Ag on Si's site in 4H-SiC in P63mc (4H polytype, charge -2, spin 1/2, on the hexagonal site of Si, about C1 symmetry, nucleus: C with 3 Si at 1.81 to 1.84 Å and 1 Ag at 2.15 Å, with the most spin) was studied in HSE06, where its smallest-magnitude principal value of the ¹³C hyperfine tensor equals 10.3 MHz, its ¹³C hyperfine principal value A2 (intermediate in magnitude) equals 10.5 MHz, its largest-magnitude principal value of the ¹³C hyperfine tensor equals 101 MHz and its core spin-polarisation contribution to the ¹³C Fermi contact term equals -35.0 MHz.
An Au substitutional (Au_C) in C in Fd-3m (charge -2, spin 1/2, about Cs symmetry, nucleus: C with 4 C at 1.49 to 1.57 Å, 1.49 Å from the atom with the most spin, mean of 2 alike) was studied in HSE06, where its smallest-magnitude principal value of the ¹³C hyperfine tensor equals -17.6 MHz, its ¹³C hyperfine principal value A2 (intermediate in magnitude) equals -17.9 MHz, its largest-magnitude principal value of the ¹³C hyperfine tensor equals -19.1 MHz and its core spin-polarisation contribution to the ¹³C Fermi contact term equals 2.24 MHz.